{"compound": "a-InGaZnO4 obtained at a quenching rate of 270 K ps⁻¹", "system": "Ga atom (neighbours O at 1.85, 1.87 and 1.93 Å; H at 1.57 Å; nearest metal Zn at 3.00 Å; 1.57 Å from the defect) at an O vacancy holding one H (charge -1; as H on metal; the missing O was bonded to 2 In, 1 Ga and 1 Zn; nearest metals In at 1.9 Å, Ga at 1.9 Å, Zn at 2.0 Å, In at 2.7 Å and Ga at 3.6 Å)", "method": "DFT (r2SCAN)", "remark": "such values missed their lab check; a learned potential made the glass; it may ionize in a larger cell; metals trap two of the electrons, and in HSE06 such forms are almost never as stable as charge +1", "⁷¹Ga QCC (C_Q) [MHz]": 21.6, "electric-field-gradient (EFG) asymmetry η": 0.86}